{"formula": "O3VZn", "sg": "P-1", "xc": "PBEsol", "Debye temperature from elastic constants [K]": 346.6}
{"formula": "Mg8Pd2Sn3", "sg": "Cmmm", "xc": "PBEsol", "Debye temperature from elastic constants [K]": 262.9}
{"formula": "Cs2MnO4Rb", "sg": "Imm2", "xc": "PBEsol", "Debye temperature from elastic constants [K]": 189.3}
{"formula": "Al2InP2Sb", "sg": "P3m1", "xc": "PBEsol", "Debye temperature from elastic constants [K]": 293.4}
{"formula": "Pd8Pt2Rh", "sg": "C2/m", "xc": "PBEsol", "Debye temperature from elastic constants [K]": 297.0}
{"formula": "Al5NP3As", "sg": "Imm2", "xc": "PET-OMat-S (machine-learned potential)", "Debye temperature from elastic constants [K]": 522.4}
{"formula": "YZr5In6", "sg": "Immm", "xc": "PBEsol", "Debye temperature from elastic constants [K]": 292.2}
{"formula": "Bi2Cs2K2Zn", "sg": "R-3m", "xc": "LDA", "Debye temperature from elastic constants [K]": 113.2}
{"formula": "ordered Cd0.6Zn0.4Te0.2Se0.8", "sg": "Cm", "xc": "HSE06", "Debye temperature from elastic constants [K]": 209.7}
{"formula": "Au2Ba2LuScTe6", "sg": "C2/m", "xc": "PBEsol", "Debye temperature from elastic constants [K]": 171.6}
{"formula": "Ca4GeSTe4", "sg": "I4", "xc": "PET-OMAD-S (machine-learned potential)", "Debye temperature from elastic constants [K]": 253.4}
{"formula": "MgZr3", "sg": "R-3m", "xc": "PBEsol", "Debye temperature from elastic constants [K]": 273.2}
{"formula": "ordered Mg0.25Zn0.5Cd0.25O", "sg": "Pmmm", "xc": "SevenNet-0 (machine-learned potential)", "Debye temperature from elastic constants [K]": 454.4}
{"formula": "Ag8AuPt2", "sg": "C2/m", "xc": "PBEsol", "Debye temperature from elastic constants [K]": 231.7}
{"formula": "Ga5NAs4", "sg": "Imm2", "xc": "PET-OMAD-S (machine-learned potential)", "Debye temperature from elastic constants [K]": 340.4}
{"formula": "PtSrZn", "sg": "P-6m2", "xc": "PBEsol", "Debye temperature from elastic constants [K]": 199.3}